Simulation summary

With r²SCAN+U, we obtain for Pb₂VMoO₆ (space group P2₁/c, monoclinic) a maximum altermagnetic splitting ΔE_max of 0.19 eV, an average altermagnetic (AM) splitting of opposite-spin bands of 0.047 eV and an energy of the lowest non-altermagnetic order relative to the lowest altermagnetic order of 3.1 meV per magnetic atom. With DFT (r2SCAN), we obtain for Cs₂CaCl₄ (space group I4/mmm, tetragonal) a mean atomic volume of 35.8 Å³ per atom.